Computed values

| formula | symmetry | case | theory | energy relative to the unstrained structure [meV/atom] | uniaxial stress (+ tensile, − compressive) [GPa] |
|---|---|---|---|---|---|
| Si₃As₄ | P4̄3m | [111] axis strained by -4.5%, remaining dimensions unchanged | PET-MAD-S 1.6 (machine-learned potential) | 19.50 | -6.502 |